Calculated properties

r2SCAN predicts that a near-interface C_Si defect in SiO2/4H-SiC(11-20) (2.3 Å on the 4H-SiC side of interface 1) (remark: one site in one model; one charge is only metastable; the same calculation in HSE06 missed its lab check) has a transition level above valence band of 4H-SiC (+1/0) of -0.51 eV.